DFT results

| crystal | symmetry | theory | relative energy of the α-NaFeO2-type phase [meV/atom] |
|---|---|---|---|
| chalcopyrite CdSiP2 | - | r2SCAN+rVV10 | 289 |
| chalcopyrite MgSiP2 | I-42d | r²SCAN | 286 |